First-principles data

MACE-MPA-0 (machine-learned potential) run on Sc3NiC4 [Immm] finished: volume = 11 Å³ per atom
r2SCAN meta-GGA run on Cs2Po5 [C2/m] finished: volume = 47 Å³ per atom
r2SCAN meta-GGA run on Hf2Rh2In [P4/mbm] finished: volume = 18 Å³ per atom
DFT (PBEsol) run on ScAgGe [P-62m] finished: volume = 18 Å³ per atom
MACE-MPA-0 (machine-learned potential) run on TaRhCu4 [F-43m] finished: volume = 13 Å³ per atom
DFT (PBEsol) run on Ca2Ag2AlGa5 [Amm2] finished: volume = 20 Å³ per atom
HSE06 hybrid DFT run on LuScFe4C4 [F222] finished: volume = 10 Å³ per atom
PET-OMat-S (machine-learned potential) run on Sr3NiAu [C2/m] finished: volume = 34 Å³ per atom